First-principles data

| formula | symmetry | system | theory | work function [eV] |
|---|---|---|---|---|
| Zr3GaO | Cmcm | (130) surface | r2SCAN | 3.76 |
| LiAuSe2 | C2/m | (100) surface | r2SCAN+rVV10 | 5.58 |
| AuGa | Pnma | (210) surface | PBEsol | 4.67 |
| YPd2B | P6222 | (11-22) surface | r2SCAN | 3.96 |
| Y3Cu2 | P4/mbm | (110) surface | r2SCAN | 3.18 |
| Hf2TiN2 | C2/m | (20-1) surface | r2SCAN | 3.07 |
| Zr6ZnO | P-1 | (121) surface | r2SCAN | 3.85 |
| hexagonal Sc3In | P63/mmc | (10-10) surface | r2SCAN | 3.87 |